Within DFT (r2SCAN), the Σ7 (321)[-111] symmetric tilt grain boundary in fcc Cu is found to have a nearest-neighbor Cu-Cu distance (shortest) of 2.31 Å.